Compound  Space group  Theory  Remark  r11 (ionic) [pm/V]  r42 (ionic) [pm/V]  r23 (ionic) [pm/V]  r31 (ionic) [pm/V]  r53 (ionic) [pm/V]  r62 (ionic) [pm/V]
ordered Mg0.5Cd0.5S  Cm  r²SCAN  signs depend on the cell's orientation  0.56  -0.50  -0.45  -0.17  -0.16  -0.22